We ran r2SCAN+rVV10 on the reaction C-C + HBr → C-Br + H-C of one molecule with one C-C bond in hydrogen-containing amorphous carbon (36 at.% H, cell formula C96H54) (at one 1.58 Å bond picked for a low transition state, with the attacked C bonded to 1 H and 2 C, and the leaving C to 4 C at angles of 91°, 113° and 133° to the bond) (remark: not checked against measurements; the glass is a bond-switching model) and found that its energy of the pre-reaction complex relative to the gas-phase molecule and the bare glass is -0.53 eV.
When the reaction Si-H + NH3 → Si-NH2 + H2 of one molecule with one Si-H bond in silicon-rich hydrogenated amorphous silicon nitride (SiN:H) with 13% H (modelled as Si52N56H16) (at one 1.48 Å bond picked for a low transition state, with the attacked Si bonded to 1 H and 3 N, and the leaving H to 1 Si) is calculated with r2SCAN on r2SCAN+rVV10 geometries (remark: not checked against measurements; the glass is a bond-switching model; other bonds change too), the energy of the pre-reaction complex relative to the gas-phase molecule and the bare glass is -0.33 eV.
We ran r2SCAN+rVV10 on the reaction Mg-O + NH3 → Mg-NH2 + H-O of one molecule with one Mg-O bond in a-MgSiO3 (at one 2.09 Å bond picked as typical, with the attacked Mg bonded to 5 O, and the leaving O to 1 Si and 3 Mg at angles of 91°, 95° and 104° to the bond) (remark: not checked against measurements; a learned potential made the glass; other bonds change too; the search is unsure in glasses with a metal) and found that its energy of the pre-reaction complex relative to the gas-phase molecule and the bare glass is 1.84 eV.
When the reaction Si-O + CH3OH → Si-OCH3 + H-O of one molecule with one Si-O bond in porous organosilicate glass (SiCOH) with two methyl groups to three Si (modelled as Si27C18O45H54) (at one 1.62 Å bond picked as typical, with the attacked Si bonded to 3 O and 1 C, and the leaving O to 2 Si at an angle of 150° to the bond) is calculated with r2SCAN on r2SCAN+rVV10 geometries (remark: not checked against measurements; the glass is a bond-switching model), the energy of the pre-reaction complex relative to the gas-phase molecule and the bare glass is -0.19 eV.
When the reaction Ge-S + NH3 → Ge-NH2 + H-S of one molecule with one Ge-S bond in a-GeS2 (at one 2.21 Å bond picked as typical, with the attacked Ge bonded to 4 S, and the leaving S to 2 Ge at an angle of 99° to the bond) is calculated with rev-vdW-DF2 on r2SCAN+rVV10 geometries (remark: not checked against measurements; a learned potential made the glass), the energy of the pre-reaction complex relative to the gas-phase molecule and the bare glass is -0.63 eV.
When the reaction Si-CH3 + H2S → Si-SH + CH4 of one molecule with one Si-CH3 bond in organosilicate glass (SiCOH) with one methyl group to each Si (modelled as Si22C22O33H66) (at one 1.84 Å bond picked as typical, with the attacked Si bonded to O at 1.62, O at 1.63, O at 1.63 and C at 1.84 Å, and the leaving C to 3 H and 1 Si at angles of 111°, 111° and 111° to the bond) is calculated with rev-vdW-DF2 on r2SCAN+rVV10 geometries (remark: not checked against measurements; the glass is a bond-switching model), the energy of the pre-reaction complex relative to the gas-phase molecule and the bare glass is -0.21 eV.
We ran rev-vdW-DF2 on r2SCAN+rVV10 geometries on the reaction Al-O + H2O → Al-OH + H-O of one molecule with one Al-O bond in a-LaAlO3 (at one 1.78 Å bond picked as typical, with the attacked Al bonded to 4 O, and the leaving O to 2 Al and 1 La at angles of 114° and 122° to the bond) (remark: not checked against measurements; a learned potential made the glass; other bonds change too; the search is unsure in glasses with a metal) and found that its energy of the pre-reaction complex relative to the gas-phase molecule and the bare glass is -0.28 eV.
When the reaction Si-C + H2 → Si-H + H-C of one molecule with one Si-C bond in hydrogenated amorphous silicon carbonitride (SiCN:H) with 21% H (modelled as Si46N32C26H28) (at one 2.03 Å bond picked for a low transition state, with the attacked Si bonded to 2 N and 2 C, and the leaving C to 4 Si at angles of 112°, 121° and 131° to the bond) is calculated with r2SCAN+rVV10 (remark: not checked against measurements; the glass is a bond-switching model; this glass's gap and easiest reactions may be those of defects), the energy of the pre-reaction complex relative to the gas-phase molecule and the bare glass is 0.05 eV.
When the reaction Si-H + HCl → Si-Cl + H2 of one molecule with one Si-H bond in hydrogenated a-Si containing 10 atomic percent hydrogen (represented by H12Si108) (at one 1.49 Å bond picked as typical, with the attacked Si bonded to 2 H and 2 Si, and the leaving H to 1 Si) is calculated with PBE0-D3(BJ) on r2SCAN+rVV10 geometries (remark: not checked against measurements; a learned potential made the glass; some cells of the glass have a lower form), the energy of the pre-reaction complex relative to the gas-phase molecule and the bare glass is 1.31 eV.
We ran PBE0-D3(BJ) on r2SCAN+rVV10 geometries on the reaction Si-N + H2 → Si-H + H-N of one molecule with one Si-N bond in a-Hf2Si2O5N2 (at one 1.69 Å bond picked as typical, with the attacked Si bonded to 2 O and 2 N, and the leaving N to 3 Si at angles of 120° and 151° to the bond) (remark: not checked against measurements; a learned potential made the glass; the search is unsure in glasses with a metal) and found that its energy of the pre-reaction complex relative to the gas-phase molecule and the bare glass is -0.31 eV.
We ran rev-vdW-DF2 on r2SCAN+rVV10 geometries on the reaction Si-O + HBr → Si-Br + H-O of one molecule with one Si-O bond in non-crystalline SiOₓ of composition x = 1.75 (Si40O70 cell) (at one 1.65 Å bond picked for a low transition state, with the attacked Si bonded to 3 O and 1 Si, and the leaving O to 2 Si at an angle of 135° to the bond) (remark: not checked against measurements; the glass is a bond-switching model) and found that its energy of the pre-reaction complex relative to the gas-phase molecule and the bare glass is -0.07 eV.
We ran r2SCAN+rVV10 on the reaction Si-O + H2S → Si-SH + H-O of one molecule with one Si-O bond in organosilicate glass (SiCOH) with one methyl group to three Si (modelled as Si30C10O55H30) (at one 1.62 Å bond picked for a low transition state, with the attacked Si bonded to 4 O, and the leaving O to 2 Si at an angle of 122° to the bond) (remark: not checked against measurements; the glass is a bond-switching model) and found that its energy of the pre-reaction complex relative to the gas-phase molecule and the bare glass is -0.44 eV.
When the reaction Ti-O + H2 → Ti-H + H-O of one molecule with one Ti-O bond in a-SrTiO3 (at one 1.98 Å bond picked for a low transition state, with the attacked Ti bonded to 5 O, and the leaving O to 3 Ti and 1 Sr at angles of 96°, 107° and 156° to the bond) is calculated with r2SCAN+rVV10 (remark: not checked against measurements; a learned potential made the glass; other bonds change too; the search is unsure in glasses with a metal), the energy of the pre-reaction complex relative to the gas-phase molecule and the bare glass is 0.30 eV.
We ran r2SCAN on r2SCAN+rVV10 geometries on the reaction Si-Si + H2 → Si-H + H-Si of one molecule with one Si-Si bond in non-crystalline SiOₓ of composition x = 1.5 (Si44O66 cell) (at one 2.36 Å bond picked for a low transition state and for a low product, with the attacked Si bonded to 2 O and 2 Si, and the leaving Si to 2 O and 2 Si at angles of 100°, 101° and 108° to the bond) (remark: not checked against measurements; the glass is a bond-switching model) and found that its energy of the pre-reaction complex relative to the gas-phase molecule and the bare glass is 0.42 eV.
We ran r2SCAN+rVV10 on the reaction Si-H + H2S → Si-SH + H2 of one molecule with one Si-H bond in amorphous Si40C44H60 (SiC:H, [H] = 42 at.%) (at one 1.51 Å bond picked as typical, with the attacked Si bonded to 1 H and 3 C, and the leaving H to 1 Si) (remark: not checked against measurements; the glass is a bond-switching model) and found that its energy of the pre-reaction complex relative to the gas-phase molecule and the bare glass is 0.11 eV.
When the reaction Sn-O + NH3 → Sn-NH2 + H-O of one molecule with one Sn-O bond in a-SnO2 (at one 2.06 Å bond picked as typical, with the attacked Sn bonded to 5 O, and the leaving O to 3 Sn at angles of 119° and 131° to the bond) is calculated with r2SCAN on r2SCAN+rVV10 geometries (remark: not checked against measurements; a learned potential made the glass; other bonds change too; the search is unsure in glasses with a metal), the energy of the pre-reaction complex relative to the gas-phase molecule and the bare glass is 2.26 eV.